Simulation summary

Formula & Symmetry & System & Theory & Result \\
\hline
ZrBe5 & R32 & - & PET-OMAD-S (machine-learned potential) & highest zone-centre vibration of the computed cell 561.0 cm⁻¹ \\
ScInN2 & P4/mmm & - & PET-OMat-S (machine-learned potential) & highest zone-centre vibration of the computed cell 499.4 cm⁻¹; energy of mixing from ScN and InN in the Fm-3m structure 67.82 meV/atom \\
Si₄SnGe₃ & P-43m, #215 & - & GFN1-xTB (tight binding) & highest zone-centre vibration of the computed cell 343.8 cm⁻¹; energy of mixing from SiGe and SiSn in the F-43m structure -83.08 meV/atom \\
rocksalt indium mononitride & Fm-3m, #225 & - & DFT-PBEsol & highest zone-centre vibration of the computed cell 468.6 cm⁻¹ \\
Hf₂ZrSnO₈ & I-42m, #121 & - & SevenNet-0 (machine-learned potential) & highest zone-centre vibration of the computed cell 685.4 cm⁻¹ \\
Hg₂TeSe & P-4m2, #115 & - & PBE+D3(BJ) & highest zone-centre vibration of the computed cell 158.3 cm⁻¹ \\
NaLiNb₂O₆ & R3, #146 & - & PET-OMAD-S (machine-learned potential) & highest zone-centre vibration of the computed cell 878.6 cm⁻¹; energy of mixing from LiNbO3 and NaNbO3 in the R3c structure 17.00 meV/atom \\
ScNbO₄ (scandium orthoniobate) & Cmc2₁, #36 & - & MACE-MPA-0 (machine-learned potential) & highest zone-centre vibration of the computed cell 928.4 cm⁻¹ \\
HfZrTi2O8 & I-4m2 & - & DFT-PBE & highest zone-centre vibration of the computed cell 883.9 cm⁻¹ \\
Zn₂Cd₂S₃Se & Amm2, #38 & - & DFT-PBE & highest zone-centre vibration of the computed cell 289.4 cm⁻¹; energy of mixing from Zn4S3Se and Cd4S3Se in the Amm2 structure 15.25 meV/atom \\
AlGa₃As₃P & R3m, #160 & - & DFT-PBEsol & highest zone-centre vibration of the computed cell 403.7 cm⁻¹; energy of mixing from AlGa3P4 and AlGa3As4 in the P-43m structure 5.729 meV/atom \\
Al₅GaAs₆ & P31m, #157 & - & PET-OMAD-S (machine-learned potential) & highest zone-centre vibration of the computed cell 350.5 cm⁻¹; energy of mixing from GaAs and AlAs in the P63mc structure 1.957 meV/atom \\
YTaBr₈ & P2, #3 & - & PET-OMat-S+D3(BJ) (machine-learned potential) & highest zone-centre vibration of the computed cell 260.4 cm⁻¹ \\
zinc-blende AlP & F-43m & - & DFT-PBEsol & highest zone-centre vibration of the computed cell 435.1 cm⁻¹ \\
KAgIn₂Se₄ & I-4, #82 & - & MACE-MPA-0 (machine-learned potential) & highest zone-centre vibration of the computed cell 199.1 cm⁻¹ \\
Sr₄ZrSn₃O₁₂ & P4/m, #83 & - & rigid-ion Morse (force field) & highest zone-centre vibration of the computed cell 892.2 cm⁻¹ \\
YSc₂AlGa₂N₆ & Pmm2, #25 & - & PET-OMAD-S (machine-learned potential) & highest zone-centre vibration of the computed cell 685.8 cm⁻¹ \\
InGa2AlP4 & Pm & - & GFN1-xTB (tight binding) & highest zone-centre vibration of the computed cell 375.9 cm⁻¹ \\
Co₄Si₃Ge & R3, #146 & - & SevenNet-l3i5+D3(BJ) (machine-learned potential) & highest zone-centre vibration of the computed cell 422.5 cm⁻¹; energy of mixing from CoSi and CoGe in the P213 structure 11.61 meV/atom \\
In₄PN₃ & P-43m, #215 & - & DFT-PBEsol & highest zone-centre vibration of the computed cell 488.1 cm⁻¹; energy of mixing from InP and InN in the F-43m structure 122.9 meV/atom \\
K₂PdCl₄ (potassium chloropalladite) & P4/mmm, #123 & - & DFT-PBEsol & highest zone-centre vibration of the computed cell 335.8 cm⁻¹ \\
KPt₂Se₃ & R-3m, #166 & - & DFT-PBEsol & highest zone-centre vibration of the computed cell 231.2 cm⁻¹ \\
zincblende scandium(III) nitride & - & - & DFT-PBE & highest zone-centre vibration of the computed cell 598.5 cm⁻¹ \\
GeS (germanium(II) sulfide) & - & 2D slab & DFT (LDA) & highest zone-centre vibration of the computed cell 333.9 cm⁻¹ \\
Zr₃ClF₅ & - & 2D slab & PET-MAD-S 1.6+D3(BJ) (machine-learned potential) & highest zone-centre vibration of the computed cell 498.3 cm⁻¹ \\
Bi2GaSbS6 & - & sheet & DFT-PBEsol & highest zone-centre vibration of the computed cell 307.1 cm⁻¹ \\
Ti₂N₂S & Cmc2₁, #36 & - & DFT-PBE & highest zone-centre vibration of the computed cell 762.2 cm⁻¹; shear modulus (Hill average) 22.18 GPa; Young's modulus (Hill average) 56.67 GPa \\
Cs₂KGaCl₆ & F-43m, #216 & - & PET-OMat-S (machine-learned potential) & highest zone-centre vibration of the computed cell 283.4 cm⁻¹ \\
Pb4SnSeTe3S & Imm2 & - & PET-MAD-S 1.6 (machine-learned potential) & highest zone-centre vibration of the computed cell 181.8 cm⁻¹ \\
ZnCdO2 & P-4m2 & - & MACE-MPA-0+D3(BJ) (machine-learned potential) & highest zone-centre vibration of the computed cell 489.2 cm⁻¹; energy of mixing from ZnO and CdO in the F-43m structure 14.77 meV/atom \\
Sc₂InGaAl₂N₆ & Amm2, #38 & - & PET-MAD-S 1.6 (machine-learned potential) & highest zone-centre vibration of the computed cell 739.9 cm⁻¹ \\
AlN (aluminium nitride) & - & 2D slab & DFT-PBEsol & highest zone-centre vibration of the computed cell 911.9 cm⁻¹ \\